DFT results

## MgZnSe2 (P-4m2), interstitial F, an ordered alloy
DD-RSH-CAM results
remark: a lower state may be missing; this method missed its lab check
transition level above valence band (+1/-1): 1.15 eV
transition level below conduction band (+1/-1): 2.60 eV

## added Co atom in a-La2O3, cell average, taking the minimum-energy configuration from each cell
HSE06 on r2SCAN geometries results
remark: not checked against measurements; a learned potential made the glass; charge or spin leaves the guest in some cells
transition level above valence band (+3/+2): 1.04 eV